We ran transition-state theory on r2SCAN+rVV10 on the reaction HfCp(NMe2)3 → Hf(C5H5)(NMe2)2* + NMe2* (HfCp(NMe2)3 = (cyclopentadienyl)tris(dimethylamido)hafnium) at a full inhibitor layer of 1-hexyne (bound by BuCCH → C6H9* + ½ H2; 5.4 per nm²) on bare tungsten(110) (at a gas pressure of 10 Pa, in a 1.48 nm² simulation cell) (remark: not checked against measurements; from a constrained structure, not a true saddle; with estimated vibrations) and found that its log10 of the prefactor of the reaction from the adsorbed state in s⁻¹ at 250 °C is 8.2 and its base-10 logarithm of the unimolecular rate constant from the adsorbed state in s⁻¹ at 250 °C is -86.7.

We ran transition-state theory on r2SCAN+rVV10 on the reaction O-[C5H13O2Si]* + HfI4 → O-HfI3* + [C5H13O2Si]I at a full inhibitor layer of trimethoxy(propyl)silane (bound by Si(nPr)(OMe)3 + H* → SiC5H13O2* + CH4O; 2.8 per nm²) on non-crystalline SiO2 with 4.1 surface OH groups per square nanometer (at a gas pressure of 10 Pa, in a 1.45 nm² simulation cell) (remark: not checked against measurements; a higher saddle may lie on the way; an unconfirmed saddle; one patch of a glass that a learned potential made; the slab has a lower form; with estimated vibrations) and found that its log10 of the prefactor of the reaction from the adsorbed state in s⁻¹ at 250 °C is 13.0 and its base-10 logarithm of the unimolecular rate constant from the adsorbed state in s⁻¹ at 250 °C is -14.4.

When the reaction [C5H6O2]H* + AlMe2(OiPr) → [C5H6O2]AlMe(OiPr)* + CH4 (AlMe2(OiPr) = isopropoxodimethylaluminium) at a full inhibitor layer of acetylacetone (enol) (bound by Hacac → C5H7O2* + ½ H2; 2.5 per nm²) on bare ruthenium(0001) (at a gas pressure of 10 Pa, in a 1.57 nm² simulation cell) is calculated with transition-state theory on r2SCAN+rVV10 (remark: not checked against measurements; with estimated vibrations), the log10 of the prefactor of the reaction from the adsorbed state in s⁻¹ at 250 °C is 13.1 and the base-10 logarithm of the unimolecular rate constant from the adsorbed state in s⁻¹ at 250 °C is -1.9.

When the reaction O-[C4H12NSi]* + MoO2Cl2 → O-MoOCl2(O[C4H12NSi])* at a full inhibitor layer of bis(dimethylamino)dimethylsilane (bound by SiMe2(NMe2)2 + H* → SiC4H12N* + C2H7N; 2.0 per nm²) on β-Si3N4(0001) with 6.0 OH and 6.0 NH per nm² (1.50 nm² cell, gas at 10 Pa) is calculated with transition-state theory on r2SCAN+rVV10 (remark: not checked against measurements; from a constrained structure, not a true saddle; the slab has a lower form; with estimated vibrations), the log10 of the prefactor of the reaction from the adsorbed state in s⁻¹ at 400 °C is 13.2 and the base-10 logarithm of the unimolecular rate constant from the adsorbed state in s⁻¹ at 400 °C is -5.5.